LDA gives monoclinic WCS (C2/m) a density of states within about 0.2 eV of the Fermi level of 0.418 states/eV per atom.